hybrid DFT (HSE06) run on SrRh2Ga2 intermetallic in P4/nmm, (100) slab, 8.7 Å thin film (remark: doubtful: it includes the strain energy of another functional's geometry) finished: γ_surf = 1.2 J m⁻²
hybrid DFT (HSE06) run on CoCrO4 (cobalt chromium oxide) in Cmcm, (110) slab, 8.9 Å thin film finished: net magnetic moment μ = 0.7 μB per atom
revTPSS run on Li2O3Si (110) surface in Cmc21, 14.0 Å thin film finished: valence band maximum below the vacuum level = 5.7 eV
DFT (PBEsol) run on MnRuCoSn intermetallic in F-43m, (110) slab, 8.6 Å thin film finished: avg. NN distance rNN = 2.504 Å, slab thickness d between the centres of the outermost atoms = 6.984 Å, min. internuclear distance = 2.417 Å
DFT (PBEsol) run on SrMgCuF8 (strontium magnesium copper fluoride) in Cm (remark: doubtful: the cell and its end members may not have kept one structure) finished: Mg2CuF8–Sr2CuF8 mixing energy (C2/m endmembers as reference) = 25.66 meV atom⁻¹
DFT (r2SCAN) run on ScCuIn in P63/mmc, neutral In vacancy, 36-atom cell finished: density of states within about 0.4 eV of the Fermi energy = 0.598 states/eV per atom
r2SCAN+SOC run on TiCu2Al in Fm-3m finished: density of states within about 0.4 eV of the Fermi energy = 0.423 states/eV per atom
DFT (PBEsol) run on BaIr2B2 in I4/mmm, (101) surface, 3.7 Å film (remark: doubtful) finished: density of states within about 0.2 eV of the Fermi energy = 0.570 states/eV per atom
DFT (PBEsol) run on gamma-GeMg2O4, Si-on-Ge substitution (Si_Ge), 1 out of 8 finished: energy of substitution = -3.0 eV
PBEsol+DMFT run on Nb2FeB2 (niobium iron boride) in P4/mbm, Ru-on-Fe substitution (Ru_Fe), 1 out of 6 finished: largest paramagnetic-state d-shell local moment at long times = 1.593 Bohr magnetons, max. d-shell μ_inst = 2.170 Bohr magnetons
hybrid DFT (HSE06) run on Ba6PdN (barium palladium nitride) in C2/m, neutral H at an interstitial site (H_i), 32-atom host supercell, chemical potentials taken from the elemental phases (remark: doubtful: it includes the strain energy of another functional's geometry) finished: E_f = -0.8 eV
hybrid DFT (HSE06) run on SnS2 (tin sulfide) in R-3m, Cr-on-Sn substitution (Cr_Sn) (site 1 of 2), 1 out of 12 finished: computed largest Eg near the Fermi energy = 1.290 eV, computed energy gap between occupied and unoccupied states = 0.225 eV, total magnetization of the cell = 2 Bohr magnetons, highest spin magnetic moment among all atomic sites = 3.008 Bohr magnetons [expt.: undoped SnS2 (hexagonal, P-3m1): band gap 2.3 eV]
DFT (PBEsol) run on Y2Se3 (yttrium selenide) in C2/m, neutral vacant Se site (Va_Se) (site 2 of 2), selenium-rich, 30 atoms/cell finished: E_f = 4.0 eV
SevenNet-0 (machine-learned potential) run on CoC6N6H3 in P-31m, neutral N interstitial, 32-atom cell, from the pure elements finished: E_f = 5.9 eV
DFT (PBEsol) run on Cs3AuGe4 (cesium gold germanide) in Pmmn, (100) slab, 17.8 Å thin film finished: valence band maximum below the vacuum level = 2.6 eV
DFT (PBEsol) run on Pt8Sb (platinum antimonide) in I4/mmm, (110) slab, 11.9 Å thin film finished: density of states within about 0.2 eV of the Fermi energy = 1.134 states/eV per atom
optB86b-vdW+SOC run on NpAsS in P4/nmm finished: computed energy band gap = 0.0 eV
hybrid DFT (HSE06) run on Ir3Pt intermetallic in P4/mmm, Pd-on-Pt substitution (Pd_Pt), 1 out of 8 (remark: doubtful: it includes the strain energy of another functional's geometry) finished: energy of substitution = 0.2 eV
PET-OMAD-S (machine-learned potential) run on TaAl in P63/mmc, neutral Ta vacancy, 36-atom cell, Ta-rich finished: E_f = 2.8 eV
hybrid DFT (HSE06) run on HfTiN (hafnium titanium nitride) in P3m1 (remark: doubtful: it includes the strain energy of another functional's geometry) finished: E_form = -1.3 eV/atom
SevenNet-l3i5 (machine-learned potential) run on tetragonal F2Mg (110) surface, 9.8 Å thin film finished: γ_surf = 0.6 J m⁻²
DFT (r2SCAN) run on Nb2Au intermetallic in P4/nmm, (100) slab, 6.7 Å thin film finished: density of states within about 0.2 eV of the Fermi energy = 0.998 states/eV per atom
AM05 run on Ba3MgNbO9Ta in P3m1 finished: computed largest Eg near the Fermi energy = 3.014 eV, computed energy gap between occupied and unoccupied states = 3.014 eV
rMS-RPBEl run on Ta2W5 intermetallic in R-3m, (0001) slab, 19.3 Å thin film (remark: doubtful: it includes the strain energy of another functional's geometry) finished: γ_surf = 3.7 J m⁻²